First-principles data

compound; space group; case; method; remark; result; experiment
Ta2ZrSiC4; #156; (11-20) slab, 5.0 Å film; PBEsol; -; "average nearest-neighbor distance ⟨d_NN⟩ 1.973 Å; z_max − z_min of the slab's atomic positions 3.671 Å; smallest interatomic separation 1.825 Å"; -
CaMg3O4 (calcium magnesium oxide); #65; Bi_Ca defect, 1 in 6; optB86b-vdW; -; "net spin magnetic moment per cell 1 μ_B; highest spin moment of any atom 0.286 μ_B"; -
ScLaGeO5; #15; -; HSE06; -; "unit-cell edge length a 6.891 Å; b-axis length 9.279 Å; length of lattice vector c 7.297 Å; angle between the a and c axes of the conventional cell 111.9 deg"; -
SrPd2Ge2; I4/mmm; (100) surface, 8.7 Å film; optB88-vdW; doubtful: it includes the strain energy of another functional's geometry; surface energy 1.00 J/m^2; -
Zr6IrSb2 (zirconium iridium antimonide); #189; -; TPSS; -; mean density of states in a window of roughly ±0.4 eV centred on E_F 0.820 states/eV per atom; -
VWMo2Si8 (vanadium tungsten molybdenum silicide); #35; (0 1 0) slab, 11.7 Å film; HSE06; -; calculated band gap 0.00 eV; -
La2Pd3InSi4 (lanthanum palladium indium silicide); #115; neutral In_Si defect (site 2 of 3), 30-atom cell, from the pure elements; HSE06; doubtful: it includes the strain energy of another functional's geometry; formation enthalpy 0.66 eV; -
Rb2HfCl6; -; (10-11) film, about 12 Å thick ({111} on the underlying cubic axes), with Tl for the outermost Rb; HSE12; -; ionization energy 8.43 eV; -
Ti15In6Bi2As (titanium indium bismuth arsenide); #69; -; PBEsol; -; enthalpy of formation -0.26 eV per atom; -
Sc-Pt-Pd-In compound ScPtPdIn; #216; (1 1 0) slab, 4.6 Å film; PBEsol; -; surface energy 1.27 J/m^2; -
In4Al3GaS6Se2; -; sheet; LDA; -; reciprocal of the direction-averaged inverse hole effective mass 2.935 m_0; -
Pd-In compound Pd3In; #221; Sb_Pd defect, 1 in 24; r2SCAN+SOC; doubtful: it includes the strain energy of another functional's geometry; substitutional energy -0.83 eV; -
ScGeBiTe4; #160; two-dimensional crystal, 1 layer; evGW0@r2SCAN; -; calculated minimum direct energy gap 1.544 eV; -
TiIrCoAl; P4mm; neutral Ir vacancy, 32-atom cell; SOGGA; -; mean density of states in a window of roughly ±0.4 eV centred on E_F 0.608 states/eV per atom; -
TiMoAlN; P63mc; -; r²SCAN; -; mean density of states in a window of roughly ±0.4 eV centred on E_F 0.559 states/eV per atom; -
CsLaTe2 (cesium lanthanum telluride); #160; -; r2SCAN+SOC; -; electron effective mass 0.66 m_0; -
Si4C; #12; neutral Va_Si defect (site 3 of 4), 30-atom cell, Si-rich; WC; doubtful: it includes the strain energy of another functional's geometry; formation enthalpy 0.67 eV; -
Pu-Rh compound PuRh3; #221; (1 1 1) slab, 11.4 Å film; r²SCAN; -; surface energy 1.87 J/m^2; -
Sr6RhSb2 (strontium rhodium antimonide); -; (10-10) slab, about 8 Å thick (on the ordered crystal's own axes), with Ba for the outermost Sr; HISS+SOC; -; calculated band gap 0.00 eV; -
reidite (zirconium silicate); -; H_O defect, 1 in 16; r²SCAN; -; "calculated largest E_g near the Fermi energy 3.512 eV; calculated occupied-unoccupied gap 0.661 eV"; undoped ZrSiO4 (phase not stated): band gap 6.5 eV
Ti2N (dititanium nitride); #164; Se_N defect, 1 in 9; LDA; -; mean density of states in a window of roughly ±0.4 eV centred on E_F 0.786 states/eV per atom; -
Sc2AsSb; #123; (1 1 0) slab, 11.2 Å film; PBEsol; -; vacuum work function 4.50 eV; -
Ir-Co-Ni compound IrCo14Ni; #123; neutral Va_Co defect (site 1 of 5), 32-atom cell, from the pure elements; PBEsol; -; formation enthalpy 2.05 eV; -
Bi2Se3O10; #15; Al_Se defect (3-fold site), 1 in 6; HSE06; doubtful: it includes the strain energy of another functional's geometry; substitutional energy -2.81 eV; -
monoclinic scandium oxide; -; P_O defect (site 3 of 5), 1 in 27; HSE06; -; substitutional energy 8.08 eV; -
In7P4As3; #160; Ga_In defect (site 1 of 7), 1 in 21; r²SCAN; -; "unit-cell edge length a 4.221 Å; length of lattice vector c 72.39 Å; average distance from the dopant site to its 4 nearest neighbors 2.449 Å; lattice volume change on a per-atom basis -1.072 %"; -
LuLaO2 (lutetium lanthanum oxide); #166; (11-20) slab, 10.1 Å film; HSE06; -; calculated band gap 0.00 eV; -
LiNbO3-type ZnGeO3; R3c; -; v2-sregTM; -; reciprocal of the direction-averaged inverse hole effective mass 2.551 m_0; -
Fe4RhNi3; Pmma; Pt substituting for Ni (site 3 of 3), 1 in 12; rMS-RPBEl; -; "mean density of states in a window of roughly ±0.4 eV centred on E_F 0.842 states/eV per atom; spin polarisation in the vicinity of the Fermi level -36.16 %; net spin magnetic moment per cell 54 μ_B; highest spin moment of any atom 2.890 μ_B"; -
Ca-Ag-Zn compound Ca5Ag4Zn; -; (101) slab, about 7 Å thick ({510} on the underlying cubic axes), with Cu for the outermost Ag; rev-vdW-DF2; -; vacuum work function 3.28 eV; -
Hf4SeS; P-6m2; Ti substituting for Hf (3-fold site), 1 in 16; HSEsol; -; mean density of states in a window of roughly ±0.4 eV centred on E_F 0.371 states/eV per atom; -
Ni2Ge3O8; #12; (1 0 0) slab, 4.7 Å film; rigid-ion Morse (force field); -; surface energy 0.94 J/m^2; -